Simulation summary

Formula & System & Method & Shortest Pb–P bond length, q = +1 [Å] & Pb displacement from the ideal lattice site, charge state +1 [Å] & Shortest Pb–P bond length, q = 0 [Å] & Pb displacement from the ideal lattice site, charge state 0 [Å] & Shortest Pb–P bond length, q = -1 [Å] & Pb displacement from the ideal lattice site, charge state -1 [Å] \\
\hline
zinc-blende GaP & $\mathrm{Pb_{Ga}}$ & DD-RSH-CAM & 2.54 & 0.07 & 2.59 & 0.05 & 2.66 & 0.61 \\